At the CCSD(T)//ωB97X-D3(BJ) level, the gas-phase dissociative ionization e⁻ + TeMe(OSiMe3) → TeMe⁺ + OSiMe3 + 2 e⁻ (remark: not checked against measurements) shows a thermochemical threshold energy at 0 K of 11.20 eV.
According to CCSD(T)//ωB97X-D3(BJ), gas-phase negative ion formation via e⁻ + WOF4(AsH3) → WOF3(AsH3)⁻ + F (remark: not checked against measurements; some of this molecule's thresholds have a large triples correction; a ground state's spin is unsure) has a thermochemical threshold energy at 0 K of 3.86 eV.
At the CCSD(T)//ωB97X-D3(BJ) level, the gas-phase ion-pair formation e⁻ + NbF5(OH2) → NbF4(OH2)⁺ + F⁻ + e⁻ (remark: not checked against measurements) shows a thermochemical threshold energy at 0 K of 9.40 eV.
At the ωB97M-V//ωB97X-D3(BJ) level, Cl atom loss on electron ionization of gaseous ZrCl3(NiPr2) leaving a rearranged ZrCl2(NiPr2)⁺ cation and 2 free electrons (remark: not checked against measurements) shows a thermochemical threshold energy at 0 K of 11.39 eV.
According to CCSD(T)//ωB97X-D3(BJ), the gas-phase dissociative ionization e⁻ + NbI5 → NbI4⁺ + I + 2 e⁻ (remark: not checked against measurements) has a thermochemical threshold energy at 0 K of 8.33 eV.
According to ωB97M-V//ωB97X-D3(BJ), the gas-phase dissociative ionization e⁻ + Hf(NMe2)3(O2CH) → Hf(NMe2)2(O2CH)⁺ + NMe2 + 2 e⁻ (remark: not checked against measurements) has a thermochemical threshold energy at 0 K of 9.26 eV.
According to PBE0-D3(BJ)//ωB97X-D3(BJ), the gas-phase ion-pair formation e⁻ + NbCl4(NHtBu) → NbCl4⁻ + NHtBu⁺ (rearranged) + e⁻ (remark: not checked against measurements) has a thermochemical threshold energy at 0 K of 5.00 eV.
According to r²SCAN-D4//ωB97X-D3(BJ), the gas-phase dissociative ionization e⁻ + Cu(nacnac)(NCMe) → Cu(nacnac) + MeCN⁺ + 2 e⁻ (NCMe: acetonitrile, nacnac: N,N'-dimethyl-2,4-pentanediiminato) (remark: not checked against measurements) has a thermochemical threshold energy at 0 K of 12.97 eV.
According to r²SCAN-D4//ωB97X-D3(BJ), the dissociative ionization of HfCl3(hmds) in the gas phase forming the HfCl3⁺ fragment ion, neutral bis(trimethylsilyl)amido and 2 electrons (hmds: bis(trimethylsilyl)amido) (remark: not checked against measurements) has a thermochemical threshold energy at 0 K of 12.56 eV.
At the B2GP-PLYP-D3(BJ)//ωB97X-D3(BJ) level, dissociative electron attachment to ZrCl3(hexafluoroacetylacetonate) in the gas phase, giving ZrCl3 + the hexafluoroacetylacetonate anion (hfac: hexafluoroacetylacetonato) (remark: not checked against measurements) shows a thermochemical threshold energy at 0 K of 1.20 eV.
According to PBE0-D3(BJ)//ωB97X-D3(BJ), O⁻ formation by electron-impact ion-pair dissociation of WOCl4(THF) vapour, with WCl4(THF)⁺ as the counter-ion (thf: tetrahydrofuran) (remark: not checked against measurements) has a thermochemical threshold energy at 0 K of 11.60 eV.
At the CCSD(T)//ωB97X-D3(BJ) level, the reaction GeCl4(NH3)(g) + e⁻ → GeCl4⁺(g) + NH3(g) + 2e⁻ (remark: not checked against measurements) shows a thermochemical threshold energy at 0 K of 11.54 eV.
At the B2GP-PLYP-D3(BJ)//ωB97X-D3(BJ) level, the gas-phase dissociative electron attachment e⁻ + Sb(SiMe3)Cl2 → SbCl2⁻ + SiMe3 (remark: not checked against measurements; a ground state's spin is unsure) shows a thermochemical threshold energy at 0 K of 0.77 eV.
According to PBE0-D3(BJ)//ωB97X-D3(BJ), the gas-phase dissociative ionization e⁻ + BMe2(dmp) → BMe2⁺ + dmp + 2 e⁻ (dmp: 3-dimethylaminopropyl) (remark: not checked against measurements) has a thermochemical threshold energy at 0 K of 10.81 eV.
At the B2GP-PLYP-D3(BJ)//ωB97X-D3(BJ) level, the gas-phase dissociative ionization e⁻ + LaCl2(NEt2) → LaCl(NEt2) + Cl⁺ + 2 e⁻ (remark: not checked against measurements) shows a thermochemical threshold energy at 0 K of 18.22 eV.
According to r²SCAN-D4//ωB97X-D3(BJ), the gas-phase dissociative electron attachment e⁻ + CrO2(OH)(OiPr) → CrO2(OiPr) + OH⁻ (remark: not checked against measurements; the double hybrid and the other functionals disagree) has a thermochemical threshold energy at 0 K of 2.20 eV.
According to PBE0-D3(BJ)//ωB97X-D3(BJ), the gas-phase dissociative electron attachment e⁻ + B(NH2)(NHtBu)2 → B(NH2)(NHtBu) + NHtBu⁻ (remark: not checked against measurements) has a thermochemical threshold energy at 0 K of 4.14 eV.
According to ωB97M-V//ωB97X-D3(BJ), the gas-phase dissociative electron attachment e⁻ + S(OH)(OtBu) → S(OtBu) + OH⁻ (remark: not checked against measurements) has a thermochemical threshold energy at 0 K of 1.42 eV.
According to CCSD(T)//ωB97X-D3(BJ), the gas-phase dissociative electron attachment e⁻ + MnCp2 → MnCp + Cp⁻ (remark: not checked against measurements; some of this molecule's thresholds have a large triples correction; a ground state's spin is unsure) has a thermochemical threshold energy at 0 K of 1.22 eV.
According to PBE0-D3(BJ)//ωB97X-D3(BJ), the gas-phase dissociative ionization e⁻ + Ti(SMe)4 → Ti(SMe)3 + SMe⁺ (rearranged) + 2 e⁻ (remark: not checked against measurements) has a thermochemical threshold energy at 0 K of 10.94 eV.
At the CCSD(T)//ωB97X-D3(BJ) level, the gas-phase ion-pair formation e⁻ + TiF3(NMe2) → TiF2(NMe2)⁺ + F⁻ + e⁻ (remark: not checked against measurements; some of this molecule's thresholds have a large triples correction) shows a thermochemical threshold energy at 0 K of 10.01 eV.
According to CCSD(T)//ωB97X-D3(BJ), the gas-phase dissociative electron attachment e⁻ + SePhCl → SeCl + Ph⁻ (remark: not checked against measurements) has a thermochemical threshold energy at 0 K of 2.02 eV.
According to ωB97M-V//ωB97X-D3(BJ), the gas-phase dissociative electron attachment e⁻ + SiCl3(hfac) → SiCl3⁻ + hfac (hfac: hexafluoroacetylacetonato) (remark: not checked against measurements) has a thermochemical threshold energy at 0 K of 1.27 eV.
At the PBE0-D3(BJ)//ωB97X-D3(BJ) level, the gas-phase dissociative electron attachment e⁻ + As(SMe)3 → As(SMe)2⁻ + SMe (remark: not checked against measurements) shows a thermochemical threshold energy at 0 K of 0.77 eV.
According to r²SCAN-D4//ωB97X-D3(BJ), the gas-phase dissociative electron attachment e⁻ + Nb(SiMe3)F4 → NbF4 + SiMe3⁻ (remark: not checked against measurements) has a thermochemical threshold energy at 0 K of 1.32 eV.
At the PBE0-D3(BJ)//ωB97X-D3(BJ) level, the gas-phase dissociative ionization e⁻ + FeCpEt(CO)2 → FeCpEt(CO) + CO⁺ + 2 e⁻ (remark: not checked against measurements; a ground state's spin is unsure) shows a thermochemical threshold energy at 0 K of 15.39 eV.
According to r²SCAN-D4//ωB97X-D3(BJ), the gas-phase ion-pair formation e⁻ + ScCl2(NEt2) → ScCl2⁻ + NEt2⁺ (rearranged) + e⁻ (remark: not checked against measurements) has a thermochemical threshold energy at 0 K of 7.62 eV.
At the ωB97M-V//ωB97X-D3(BJ) level, the gas-phase dissociative ionization e⁻ + CrCp(CO)(NO) → CrCp(NO)⁺ + CO + 2 e⁻ (remark: not checked against measurements; spin-contaminated; a ground state's spin is unsure) shows a thermochemical threshold energy at 0 K of 8.26 eV.
According to PBE0-D3(BJ)//ωB97X-D3(BJ), the gas-phase dissociative electron attachment e⁻ + AsMe2(OtBu) → AsMe(OtBu) + CH3⁻ (remark: not checked against measurements) has a thermochemical threshold energy at 0 K of 2.70 eV.
At the ωB97M-V//ωB97X-D3(BJ) level, the gas-phase dissociative ionization e⁻ + SiH3(SMe) → SiH3 + SMe⁺ (rearranged) + 2 e⁻ (remark: not checked against measurements) shows a thermochemical threshold energy at 0 K of 11.47 eV.
At the PBE0-D3(BJ)//ωB97X-D3(BJ) level, the gas-phase dissociative ionization e⁻ + Ta(CH2SiMe3)Cl4 → TaCl4⁺ + CH2SiMe3 + 2 e⁻ (remark: not checked against measurements) shows a thermochemical threshold energy at 0 K of 9.72 eV.
At the ωB97M-V//ωB97X-D3(BJ) level, the gas-phase dissociative electron attachment e⁻ + BCl2(hfac) → BCl2⁻ + hfac (hfac: hexafluoroacetylacetonato) (remark: not checked against measurements) shows a thermochemical threshold energy at 0 K of 4.13 eV.